Simulation summary

According to r²SCAN, Si3Ge (P-4m2) with B on 4.17% of the Si sites (1.5×10²¹ cm⁻³) (ordered alloy, periodic array of neutral dopants, site beside 4 Si, at the undoped r2SCAN lattice, site symmetry -42m, no spin-orbit coupling) (remark: the same calculation in HSE06 missed its lab check; another form is close in energy, and other methods may prefer it) has an optical effective mass (undoped host with as many holes in rigid bands) of 0.373 m_e and a unscreened plasma energy (undoped host with as many holes in rigid bands) of 2.36 eV.
According to r2SCAN on r2SCAN+rVV10 geometries, S-site-doped 2H-WS2 (P63/mmc) with an atomic ratio As/(S + As) of 1.56% (5.7×10²⁰ cm⁻³) (bulk layered material, ordered neutral dopants, lattice constants fixed at pristine r2SCAN+rVV10 values, SOC neglected) (remark: the same calculation in HSE06 missed its lab check) has an optical effective mass (undoped host with as many holes in rigid bands) of 0.765 m_e and a unscreened plasma energy (undoped host with as many holes in rigid bands) of 1.02 eV.
At the r²SCAN level, cubic SiC (3C, F-43m) with 6.25% of the silicon atoms replaced by indium (3.0×10²¹ cm⁻³) (periodically repeated neutral dopants, lattice constants fixed at the undoped r2SCAN values, no SOC) (remark: the same calculation in HSE06 missed its lab check) shows an optical effective mass (undoped host with as many holes in rigid bands) of 0.734 m_e and a unscreened plasma energy (undoped host with as many holes in rigid bands) of 2.38 eV.
According to HSE06 on r2SCAN geometries, the P-4m2 phase of Si3Ge in which antimony substitutes for 4.17% of the silicon atoms (1.5×10²¹ dopants per cm³) (ordered alloy, periodic array of neutral dopants, site beside 2 Si and 2 Ge, at the undoped r2SCAN lattice, site symmetry mm2, no spin-orbit coupling) (remark: this method missed its lab check; another form is close in energy, and other methods may prefer it; the sampled k-points may miss some valleys) has an optical effective mass (undoped host with as many electrons in jellium) of 0.438 m_e and a unscreened plasma energy (undoped host with as many electrons in jellium) of 2.18 eV.
At the TASK on r2SCAN geometries level, N-doped 4H-SiC (P6₃mc, 1.56% of C sites substituted, 7.6×10²⁰ cm⁻³) (charge-neutral periodic doping, quasicubic site bonded to 4 silicon atoms, cell fixed to the undoped r2SCAN lattice, dopant site symmetry 3m, no spin-orbit interaction) (remark: the same calculation in HSE06 missed its lab check; another form is close in energy, and other methods may prefer it) shows an optical effective mass (undoped host with as many electrons in rigid bands) of 0.407 m_e and a unscreened plasma energy (undoped host with as many electrons in rigid bands) of 1.60 eV.
According to LAK on r2SCAN geometries, Tl-doped Si (Fd-3m, 3.12 at.% substitutional Tl, 1.5×10²¹ cm⁻³) (without spin-orbit coupling, periodic arrangement of neutral dopant atoms, undoped bulk r2SCAN cell dimensions) (remark: the same calculation in HSE06 missed its lab check) has an optical effective mass (undoped host with as many holes in rigid bands) of 0.409 m_e and a unscreened plasma energy (undoped host with as many holes in rigid bands) of 2.29 eV.
According to r²SCAN, Si:Ga (Fd-3m, 3.12 at.% substitutional, N_Ga = 1.5×10²¹ cm⁻³) (periodically repeated neutral dopants, lattice constants fixed at the undoped r2SCAN values, no SOC) (remark: the same calculation in HSE06 missed its lab check) has an optical effective mass (undoped host with as many holes in rigid bands) of 0.393 m_e and a unscreened plasma energy (undoped host with as many holes in rigid bands) of 2.33 eV.
According to TASK on r2SCAN geometries, the P-4m2 phase of Si3Ge in which bismuth substitutes for 12.5% of the germanium atoms (1.5×10²¹ dopants per cm³) (ordered alloy, periodic dopants in charge state q = 0, undoped lattice parameters from r2SCAN, w/o SOC) (remark: the same calculation in HSE06 missed its lab check) has an optical effective mass (undoped host with as many electrons in rigid bands) of 0.453 m_e and a unscreened plasma energy (undoped host with as many electrons in rigid bands) of 2.14 eV.